{"formula": "TiTaWVC2", "sg": "Pm", "case": "1 + 1 superlattice", "xc": "PET-MAD-S 1.6 (machine-learned potential)", "ΘD (elastic) [K]": 449.2}